Computed values

HSE06 gives Cl_i in a melt-quenched a-InGaZnO₄ model, dT/dt = -3 K/ps during the quench (mean over sites, Fermi level at the conduction band minimum, against ½Cl₂) (remark: a learned potential made the glass; not checked against measurements) a formation energy (charge -1) of -0.64 eV.